{"formula": "interface of PbTiO3 with BaxSr1−xTiO3 (x = 0.5) on a (001) K0.5Na0.5TaO3 substrate", "xc": "a dielectric-dependent hybrid+SOC", "band offset VBM(first layer) − VBM(second layer) [eV]": 0.805, "computed band gap of the first layer [eV]": 2.47, "computed band gap of the second layer [eV]": 3.29}
{"formula": "interface of β-AlxIn1−xGaO3 (x = 0.75) with β-(AlxGa1−x)2O3 (x = 0.375) on a (001) β-Ga2O3 substrate", "xc": "a dielectric-dependent hybrid+SOC", "remark": "this method failed a lab check: barrier for holes", "band offset VBM(first layer) − VBM(second layer) [eV]": 0.0102}
{"formula": "interface of Hg0.0625Zn0.3125Mg0.625S with In0.5Al0.5As0.375P0.625 on a (110) GaAs substrate", "xc": "HSE06+SOC", "band offset VBM(first layer) − VBM(second layer) [eV]": -1.55, "computed band gap of the first layer [eV]": 3.47, "computed band gap of the second layer [eV]": 1.82}
{"formula": "interface of AlN with GaN on a (10−10) Al0.35Ga0.65N substrate", "xc": "HSE06+SOC", "remark": "this method failed a lab check: barrier for holes", "band offset VBM(first layer) − VBM(second layer) [eV]": -0.845, "observed": "the interface of AlN with GaN (wurtzite): valence band offset 0.7 eV (in size, 300 K)"}